Computed values

Ca2PdO4 (010) (Pbam, orthorhombic), Ca termination above O, from the bulk band edges
functional: HSE06
EA: 3.11 eV

AlTa7N8 (110) (Fm-3m, cubic), a half-occupied layer of Ta termination above 2 N
functional: r²SCAN
γ_surf: 1.90 J m⁻²

BiScS2 (C2/c, monoclinic)
functional: r2SCAN+rVV10
cell volume per atom: 24.4 Å³/atom

CaAgBi (P63mc, hexagonal), Cr-on-Ca substitution (CrCa), Δμ at the growth limit of lowest defect ΔH_f
functional: r2SCAN+rVV10 with HSE06 band edges
remark: further charges may be stable
defect formation energy ΔH_D,q (q = -1, E_F = E_V): 1.00 eV
defect formation energy ΔH_D,q (q = -2, E_F = E_V): 1.70 eV

MnNi4Ga3 (01-18) (R-3m, rhombohedral), MnNi4Ga3 termination above MnNi4Ga3
functional: r²SCAN
average surface stress (f_xx + f_yy)/2 (positive in tension): 3.4 N/m

BiBO3 (P21/c), F on O's site, site 4e at 0.17 0.62 0.47
functional: r2SCAN with HSE06 band edges
remark: further charges may be stable
charge-state transition level (-1/+1) referenced to the VBM: 3.17 eV
charge-state transition level (-1/+1) under the CBM: 1.25 eV

Hf3ZrO8 (I-42m), (114) surface, ending in half a plane of O over half a plane of O and HfZr, from the bulk band edges
functional: HSE06
EA: 2.87 eV

β-trisilicon tetranitride, C-Si pair (CN–SiN)
functional: HSE06
remark: the host may rearrange around C_N–Si_N(+4); C_N–Si_N(+4) may not be converged
binding energy ((C_N–Si_N)^{+4} from C_N^{+1} + Si_N^{+2} + h⁺, isolated defects minus complex): 0.85 eV

sulvanite-type copper vanadium selenide (110), a half-occupied layer of Cu2Se2 termination above CuVSe2
functional: r²SCAN
outward relaxation of surface Se atoms relative to the slab center: 0.02 Å
outward relaxation of surface Cu atoms relative to the slab center: -0.33 Å

tetragonal β-bismuth sesquioxide, O vacancy migration, ion charge: -2, path: the easiest
functional: HSE06 on a learned potential's paths
activation energy for migration: 0.71 eV

diamond cubic Si (Fd-3m), Te on Si's site
functional: r2SCAN with HSE06 band edges
remark: further charges may be stable
zero-phonon line energy E_ZPL for capture of a hole by the defect with charge +1: 0.65 eV
relaxation energy for hole capture in charge state +1: 0.05 eV
luminescence peak if a centre of charge +1 captures a hole radiatively: 0.60 eV
free-to-bound emission linewidth at 300 K (hole capture in charge state +1): 0.12 eV

LaRuSi2 (001) (P21/m, monoclinic), Si termination above La
functional: r²SCAN
outward relaxation of surface Si atoms relative to the slab center: -0.21 Å

InAlP2 (I-42d, tetragonal)
functional: r²SCAN
formation energy: -0.56 eV per atom

alpha-manganese(II) molybdate (001), O termination above Mo, from the bulk band edges
functional: r2SCAN+U
EA: 4.29 eV

Ag0.254Cu0.746 (Fm-3m, cubic), random solid solution
functional: r²SCAN
average NN distance d(Cu–Cu): 2.60 Å
avg. NN spacing (Cu–Ag): 2.68 Å
average NN distance d(Ag–Ag): 2.75 Å

CsTh2(PO4)3 (C2/c), (20-1) surface, ending in O over O and O, from the bulk band edges
functional: HSE06
ionisation energy: 8.03 eV

HoMoB4 (Pbam, orthorhombic), Mo monovacancy (VMo), Δμ at the growth limit of lowest defect ΔH_f
functional: r2SCAN with HSE06 band edges
remark: further charges may be stable
formation energy for E_F in the middle of the band gap: 3.49 eV

Sr4Zn3Al (Pmm2), (001) surface, ending in Sr over Zn, Zn, Sr and Sr
functional: r²SCAN
work function: 2.17 eV

In1.3Sc0.7Ge2O7 (C2/m, monoclinic), random solid solution
functional: r²SCAN
remark: The cell didn't keep the structure that is given, since the atoms of one kind of site moved 0.09 Å together, so its values are those of a distorted form
cell volume per atom: 12.8 Å³/atom

Ag2AlBS4 (I-4, tetragonal), Al monovacancy (VAl)
functional: r2SCAN with HSE06 band edges
charge-state transition level (0/+1) referenced to the VBM: 0.89 eV
charge-state transition level (0/+1) under the CBM: 2.34 eV
charge-state transition level (-1/0) referenced to the VBM: 1.21 eV
charge-state transition level (-1/0) under the CBM: 2.02 eV
charge-state transition level (-2/-1) referenced to the VBM: 1.21 eV
charge-state transition level (-2/-1) under the CBM: 2.02 eV

BiInS3 (Pnma, orthorhombic), H interstitial (H_i), Δμ at the growth limit of lowest defect ΔH_f
functional: r2SCAN+rVV10 with HSE06 band edges
remark: further charges may be stable
defect formation energy ΔH_D,q (q = +1, E_F = E_V): -0.46 eV
defect formation energy ΔH_D,q (q = 0, E_F = E_V): 1.59 eV
defect formation energy ΔH_D,q (q = -1, E_F = E_V): 3.62 eV

β-gallium sesquioxide, Si hopping between interstitial positions, q = +4
functional: HSE06
remark: In r2SCAN a form with the displaced host atom further from the guest, or the host further rearranged, lies up to 0.2 eV below the lowest compact form; this method missed its lab check
migration energy E_m parallel to [0 0 1]: 1.27 eV

RbPaS3 (Pm-3m, cubic), Rb interstitial (Rb_i)
functional: DD-RSH-CAM
remark: further charges may be stable
charge-state transition level (0/+1) referenced to the VBM: 1.35 eV
charge-state transition level (0/+1) under the CBM: 0.94 eV

La2Mo2O7 (Pnnm, orthorhombic)
functional: r2SCAN+U
convex hull distance ΔE_hull: 67 meV atom⁻¹
density ρ: 6.56 g/cm^3